DFT results

We ran DFT (r2SCAN) on Sr8Hf3Ge5O24 (P4/m) and found that its formation energy is -2.92 eV/atom.